When ordered Hf0.5Ti0.5GaSb in No. 74 is calculated with LDA (remark: doubtful: it includes the strain energy of another functional's geometry), the excess enthalpy over a mechanical mixture of P4/nmm TiGaSb and P4/nmm HfGaSb is 14.93 meV atom⁻¹.